First-principles data

We ran HSE06 hybrid DFT on Zn3BeTe4 in P-43m and found that its calculated least direct gap is 2.72 eV and its calculated band gap with spin-orbit coupling is 2.41 eV.

We ran evGW0 from r²SCAN on yttrium orthoscandate in Ibca, #73 and found that its least direct gap by evGW0 is 6.58 eV.